When an O atom (bonded to 1 In and 2 Ga; 2.95 Å from the defect) at interstitial H (charge +1; as a hydroxyl; nearest metals Ga at 2.4 Å, Zn at 2.4 Å, In at 3.1 Å, Ga at 3.3 Å and Ga at 3.3 Å) in underdense amorphous InGaZnO4 of density 5.24 g/cm³ is calculated with DFT-r2SCAN (remark: not checked against measurements; a learned potential made the glass; without the cell's charged background, about 0.2 eV higher per unit of positive charge; with the core hole its sign may differ), the initial-state O 1s binding-energy shift (relative to its element's mean in the defect-free film) is 0.18 eV and the initial-state O 1s binding-energy shift (relative to the same atom without the defect) is 0.00 eV.